KLiHgS2 (space group No. 119) by r2SCAN+rVV10 -> crystal density 4.54 g/cc, energy relative to competing phases 19 meV atom⁻¹, cohesive energy E_c 2.89 eV per atom
SnGeTe2 (space group Cm) by r2SCAN+rVV10 -> crystal density 6.27 g/cc, energy relative to competing phases 23 meV atom⁻¹, cohesive energy E_c 3.29 eV per atom
K2HgSiSe4 (space group No. 121) by r2SCAN+rVV10 -> crystal density 4.84 g/cc, energy relative to competing phases 0 meV atom⁻¹, cohesive energy E_c 3.19 eV per atom
LaGa2I5 (space group No. 11) by r2SCAN+rVV10 -> crystal density 5.05 g/cc, energy relative to competing phases 72 meV atom⁻¹, cohesive energy E_c 3.20 eV per atom
Pb2ZnTe3 (space group No. 160) by r2SCAN -> crystal density 7.12 g/cc, energy relative to competing phases 37 meV atom⁻¹, cohesive energy E_c 2.81 eV per atom
Ca(IO3)2 (space group P21) by BEEF-vdW -> crystal density 3.78 g/cc; vs expt.: Ca(IO3)2 (lautarite, P21/c): density 4.59 g/cm³ (single crystal, natural crystal)
Co2Ge3Se3 (space group No. 148) by r2SCAN+rVV10 -> crystal density 6.74 g/cc, energy relative to competing phases -77 meV atom⁻¹, cohesive energy E_c 4.12 eV per atom; vs expt.: CoGe1.5Se1.5 (alloy, rhombohedral, R-3): density 6.643 g/cm³ (X-ray density)
LiMgPd2 (space group No. 123) by r2SCAN -> crystal density 7.09 g/cc, energy relative to competing phases 6 meV atom⁻¹, cohesive energy E_c 3.46 eV per atom, D(E_F) 0.18 per eV per atom
Mg2PtAl (space group No. 216) by PBEsol -> crystal density 7.02 g/cc, D(E_F) 0.26 per eV per atom
KScOsO6 (space group F-43m) by r2SCAN -> crystal density 5.04 g/cc, energy relative to competing phases 98 meV atom⁻¹, cohesive energy E_c 5.26 eV per atom
Mo5GeB2 (space group I4/mcm) by r2SCAN -> crystal density 9.27 g/cc, energy relative to competing phases 27 meV atom⁻¹, cohesive energy E_c 5.87 eV per atom, D(E_F) 0.60 per eV per atom
Nb2WHTe6 (space group No. 8) by r2SCAN -> crystal density 7.48 g/cc, cohesive energy E_c 4.08 eV per atom, D(E_F) 0.45 per eV per atom
calcium hydride bromide (CaHBr) (space group No. 129) by r2SCAN+rVV10 -> crystal density 3.47 g/cc, energy relative to competing phases -44 meV atom⁻¹, cohesive energy E_c 3.56 eV per atom; vs expt.: density 3.38 g/cm³ (PbClF type, 298 K)
LiY(CN2)2 (space group No. 60) by r2SCAN+rVV10 -> crystal density 2.86 g/cc, energy relative to competing phases 20 meV atom⁻¹, cohesive energy E_c 5.97 eV per atom
half-Heusler LiMgSb (space group No. 216) by r2SCAN -> crystal density 3.52 g/cc, energy relative to competing phases 213 meV atom⁻¹, cohesive energy E_c 2.43 eV per atom
RaAc3 (space group Pm-3m) by r2SCAN -> crystal density 7.56 g/cc, energy relative to competing phases 144 meV atom⁻¹, cohesive energy E_c 2.88 eV per atom, D(E_F) 1.86 per eV per atom
YPt3H4 (space group P63/mmc) by r2SCAN -> crystal density 13.33 g/cc, energy relative to competing phases 100 meV atom⁻¹, cohesive energy E_c 4.25 eV per atom, D(E_F) 0.239 per eV per atom
γ-GaSe (space group R3m) by r2SCAN+D4 -> crystal density 5.01 g/cc, energy relative to competing phases -92 meV atom⁻¹; vs expt.: GaSe (hexagonal, layered): density 5.03 g/cm³
NaBaAlH6 (space group No. 216) by r2SCAN -> crystal density 2.83 g/cc, energy relative to competing phases 4 meV atom⁻¹, cohesive energy E_c 2.71 eV per atom
Mg2Pd5Zn3 (space group Cmmm) by r2SCAN -> crystal density 8.89 g/cc, energy relative to competing phases 2 meV atom⁻¹, cohesive energy E_c 3.49 eV per atom, D(E_F) 0.23 per eV per atom
TiWP2 (space group No. 194) by PBEsol -> crystal density 8.46 g/cc, D(E_F) 0.42 per eV per atom
Cs4Mo3Re2O18 (space group No. 15) by r2SCAN -> crystal density 4.38 g/cc, energy relative to competing phases 7 meV atom⁻¹, cohesive energy E_c 5.32 eV per atom
Li4CdP2 (space group No. 156) by r2SCAN+rVV10 -> crystal density 2.87 g/cc, cohesive energy E_c 2.74 eV per atom
ordered Mg0.5Hg1.5F3 (space group No. 155) by r2SCAN+rVV10 -> crystal density 7.59 g/cc, energy relative to competing phases 82 meV atom⁻¹, cohesive energy E_c 3.06 eV per atom